Calculated properties

At the HSE06 hybrid DFT level, the F–vacancy complex (F(O)–V(Sn)) in rutile SnO₂ (charge -2, spin 1/2, about C1 symmetry, nucleus: Sn with 6 O at 1.93 to 2.12 Å, 2.1 Å from the atom with the most spin) (remark: the isotropic part lacks core polarization) shows a Fermi contact term of the ¹¹⁹Sn hyperfine interaction of 160 MHz and an A_dip(¹¹⁹Sn) (A∥ = A_iso + 2A_dip) of 6.07 MHz.